Calculated properties

r²SCAN+rVV10//rev-vdW-DF2 predicts that NHNH* → 2 NH* on Ru(10-15) (remark: not checked against measurements) has a reaction energy (each species adsorbed separately) of -1.49 eV.
detailed balance with unit sticking on optB88-vdW//rev-vdW-DF2 predicts that iPr-dad adsorbed on Si-terminated NiSi2(111) (iPr-dad: 1,4-diisopropyl-1,4-diazabutadiene) (remark: the same calculation in rev-vdW-DF2 missed its lab check on binding energies) has a log10 of the desorption rate constant in s⁻¹ (200 °C) of -10.0, a log10 of the desorption rate constant in s⁻¹ (300 °C) of -5.0 and a log10 of the desorption rate constant in s⁻¹ (400 °C) of -1.4.